Calculated properties

Ag2BaS3SeSn (P1, triclinic), fluorine substituting for sulfur (FS), 1a position with (x, y, z) = (0.56, 0.65, 0.48) / DD-RSH-CAM / ε(+/-) − Ev: 0.78 eV / Ec − ε(+/-): 0.92 eV
AgGeSiP3 (Cm), interstitial H / HSE06 (remark: further charges may be stable) / ε(+/-) − Ev: 0.22 eV / Ec − ε(+/-): 0.09 eV
a-Si2N2O, carbon substituting for nitrogen (CN), averaged over sites / HSE06 (remark: this method failed its lab check in oxides; a learned potential made the glass) / ε(+/0) − Ev: 0.77 eV / Ec − ε(+/0): 3.91 eV / ε(0/-) − Ev: 2.15 eV / Ec − ε(0/-): 2.53 eV
a-AlN, cobalt substituting for aluminum (CoAl), averaged over sites / HSE06 (remark: this method failed its lab check in oxides; a learned potential made the glass) / ε(0/-) − Ev: 1.22 eV / Ec − ε(0/-): 2.30 eV